Within HSE06, substitutional Ge on the P site (Ge_{P}) in ZB InP (charge 0, spin 1/2, about C1 symmetry, nucleus: In with 3 P at 2.54 to 2.57 Å and 1 Ge at 2.70 Å, 2.7 Å from the atom with the most spin) (remark: sensitive to the k-mesh; the isotropic part lacks core polarization) is found to have an isotropic ¹¹⁵In hyperfine coupling a of 41.8 MHz and an axial ¹¹⁵In hyperfine coupling b (A∥ = a + 2b) of 68.5 MHz.

Within DD-PBE0 on HSE06 geometries, Al on In's site next to Ga on In's site in bixbyite In2O3 in Ia-3 (charge +1, spin 1/2, on the In site with 6 O at a mean 2.18 Å and the In site with 6 O at a mean 2.19 Å, about C1 symmetry, nucleus: In with 6 O at 2.12 to 2.22 Å, 2.22 Å from the atom with the most spin) (remark: the isotropic part lacks core polarization) is found to have an isotropic ¹¹⁵In hyperfine coupling a of -101 MHz and an axial ¹¹⁵In hyperfine coupling b (A∥ = a + 2b) of -2.79 MHz.

Within PBEsol on HSE06 geometries, a complex of substitutional N on the O site and substitutional W on the In site (N_{O}–W_{In}) in monoclinic InGaZnO4 (indium gallium zinc oxide) in No. 10 (Ga and Zn ordered in rows, charge +1, spin 1/2, on the In site with 6 O at a mean 2.19 Å and the O site with 1 Ga and 3 In at a mean 2.15 Å, about Cs symmetry, nucleus: In with 6 O at 2.15 to 2.23 Å, 3.32 Å from the atom with the most spin, mean of 2 alike) (remark: sensitive to the k-mesh; the isotropic part lacks core polarization) is found to have an isotropic ¹¹⁵In hyperfine coupling a of 919 MHz and an axial ¹¹⁵In hyperfine coupling b (A∥ = a + 2b) of 6.83 MHz.

Within DD-PBE0 on HSE06 geometries, a complex of substitutional In on the Ga site and the N vacancy (In_{Ga}–V_{N}) in alpha-GaN (charge +2, spin 1/2, about Cs symmetry, nucleus: In with 3 N at 2.10 to 2.11 Å, part of the defect and with the most spin) (remark: the isotropic part lacks core polarization) is found to have an isotropic ¹¹⁵In hyperfine coupling a of 677 MHz and an axial ¹¹⁵In hyperfine coupling b (A∥ = a + 2b) of 93.3 MHz.